alpha-quartz GeO2 in P3121, interstitial F / DD-RSH-CAM (remark: this charge state isn't settled) / d_min(F–Ge), q = 0: 1.74 angstrom / d_min(F–Ge), q = -1: 1.94 angstrom